Computed values

tetragonal AlB<sub>2</sub>P<sub>2</sub>As (space group I-4m2)
functional: SCAN
calculated lowest direct band-gap energy E<sub>dir</sub>: 0.994 eV

rhombohedral Pb<sub>4</sub>CdSTe<sub>4</sub> (space group R-3m)
functional: r2SCAN
calculated lowest direct band-gap energy E<sub>dir</sub>: 0.997 eV

trigonal BaMgO<sub>2</sub> (space group P3<sub>1</sub>21)
functional: DSH
calculated lowest direct band-gap energy E<sub>dir</sub>: 6.407 eV

Sr2MgS3 (space group P-3m1), on the lattice of Ca2MgS3
functional: M06-2X
calculated lowest direct band-gap energy E<sub>dir</sub>: 6.212 eV